First-principles data

According to HISS, a Ta-on-Hf substitution in HfO2 (#29) (overall spin moment 1 μB when the defect charge is -2, 0 μB when it is -3, metastable arrangement when it is -3) (remark: one charge is never the lowest (negative U); a lower electronic state was found; such values missed their lab check) has a Franck-Condon photoionization energy for electron release from charge -3 of 2.23 eV and a vertical transition energy for radiative hole capture, initial charge state -3 of 4.74 eV.